{"compound": "thortveitite-type scandium pyrosilicate", "method": "DFT (PBEsol)", "remark": "without LO-TO splitting", "highest optical phonon frequency at Γ [cm⁻¹]": 1136}
{"compound": "Fr3HI2", "space_group": "P-3m1", "method": "HSEsol", "remark": "without LO-TO splitting", "highest optical phonon frequency at Γ [cm⁻¹]": 497}